Simulation summary

Formula; Symmetry; Method; v_t (polycrystal) [km s⁻¹]; Elastic Debye temperature θ_D [K]
NiPt₂Pd₃Si₃; Amm2, no. 38; PET-OMat-S (machine-learned potential); 1.667; 233.5